First-principles data

* Ti$_{2}$NCl(11$\bar{2}$0) in P$\bar{6}$m2, 7.5 Å slab: PBE work function φ 3.31 eV
* IrCoSi$_{2}$(100) in P2$_{1}$, 9.2 Å slab: PBE work function φ 4.79 eV